r²SCAN shifted to the HSE06 gap gives Ca2O5Se2Ti2 [C2/m] a refractive index along the b axis at 589 nm of 2.32, an index of refraction at 589 nm along a principal axis tilted 23° from a of 2.34 and an index of refraction at 589 nm for light polarized 20° from the c-axis of 2.57.
r²SCAN+rVV10 predicts that Y5SiBi4 [I4/m] has an unscreened Drude plasma frequency ħω_p of 2.98 eV, a first (lowest) plasmon energy of 14.72 eV, a solar absorptance of an opaque sample of 58 %, a daylight transmission at 10 nm thickness of 44 %, a hyperbolic bandwidth of 0.00 eV and an average interband dielectric loss factor ε″ over the 800–2500 nm band of 19.
r²SCAN gives AuPt2Ti2 [P4/mbm] an ε2^inter(0.5 eV) of 54, an ε2^inter(0.75 eV) of 44, an ε2^inter(1 eV) of 39, an ε2^inter(1.25 eV) of 35, an ε2^inter(1.5 eV) of 26 and an ε2^inter(2 eV) of 22.
r²SCAN gives Sc5Se7 [C2/m] a 46 component of the elastic stiffness tensor in Voigt notation of 3.4 GPa.